* Ia-3 Dy2O3(110) on R3m CsGeI3(11-20): r2SCAN+rVV10 with HSE06 band edges (remark: 4f levels left out) VBO (film relative to the substrate) -1.64 eV, CBO (film relative to the substrate) 2.79 eV
* I-42d CuInS2(103) on I-42d CuGaSe2(103), fit 3: r2SCAN+rVV10 with dielectric-dependent hybrid r2SCAN band edges (remark: not checked against measurements) VBO (film relative to the substrate) -0.18 eV, CBO (film relative to the substrate) -0.34 eV